First-principles data

We ran DFT-PBEsol on the (001) surface of TbB12 (Fm-3m) (7.4 Å film) and found that its net magnetic moment μ is 0.44 Bohr magnetons per atom.